{"compound": "the bcc Mo(110) / 35.6 O atoms per nm² / bcc Mo(110) junction", "system": "listed from the bottom up, close-packed rows parallel", "method": "r2SCAN meta-GGA", "remark": "an idealized interface; a lower structure may exist", "average QTAIM (Bader) charge of the interlayer O atoms [e]": -1.09, "minimum O-Mo internuclear distance [Å]": 1.71}